DFT results

According to HSE, a defect pair of a boron-for-aluminum substitution and a sulfur-for-nitrogen substitution (B_Al–S_N) in wurtzite aluminum nitride (space group P63mc) (charge 0, spin 1/2, about Cs symmetry, nucleus: N with 1 B at 1.60 Å and 3 Al at 1.90 to 1.93 Å, 1.6 Å from the atom with the most spin, mean of 2 alike) (remark: this charge is never the stable one) has a ¹⁴N HFC principal value Aii (lowest in magnitude) of 13.8 MHz, a nitrogen-14 hyperfine interaction tensor eigenvalue with the middle absolute value of 14.1 MHz, a ¹⁴N HFC tensor principal value of greatest magnitude of 18.9 MHz and a core-polarization contribution to the ¹⁴N isotropic hyperfine coupling constant of -0.50 MHz.
According to HSE, Be on B's site next to Mg on B's site in BN (space group F-43m) (charge -1, spin 1/2, about Cs symmetry, nucleus: N with 3 B at 1.50 to 1.52 Å and 1 Mg at 1.85 Å, 2.96 Å from the atom with the most spin) has a ¹⁴N HFC principal value Aii (lowest in magnitude) of -0.14 MHz, a nitrogen-14 hyperfine interaction tensor eigenvalue with the middle absolute value of -0.15 MHz, a ¹⁴N HFC tensor principal value of greatest magnitude of 6.00 MHz and a core-polarization contribution to the ¹⁴N isotropic hyperfine coupling constant of -1.91 MHz.
According to HSE, Ca on Ga's site next to Zn on Ga's site in wurtzite GaN (space group P63mc) (charge -1, spin 1/2, about Cs symmetry, nucleus: N with 2 Ga at 1.92 Å, 1 Zn at 2.03 Å and 1 Ca at 2.23 Å, with the most spin) has a ¹⁴N HFC principal value Aii (lowest in magnitude) of -8.00 MHz, a nitrogen-14 hyperfine interaction tensor eigenvalue with the middle absolute value of -8.15 MHz, a ¹⁴N HFC tensor principal value of greatest magnitude of 100 MHz and a core-polarization contribution to the ¹⁴N isotropic hyperfine coupling constant of -36.7 MHz.
According to HSE, Mg on Si's site next to interstitial O in beta-Si3N4 (space group P63/m) (charge -1, spin 1/2, about Cs symmetry, nucleus: N with 2 Si at 1.64 to 1.66 Å and 1 Mg at 1.92 Å, 2.75 Å from the atom with the most spin, mean of 2 alike) has a ¹⁴N HFC principal value Aii (lowest in magnitude) of -0.48 MHz, a nitrogen-14 hyperfine interaction tensor eigenvalue with the middle absolute value of -0.52 MHz, a ¹⁴N HFC tensor principal value of greatest magnitude of 2.81 MHz and a core-polarization contribution to the ¹⁴N isotropic hyperfine coupling constant of -0.88 MHz.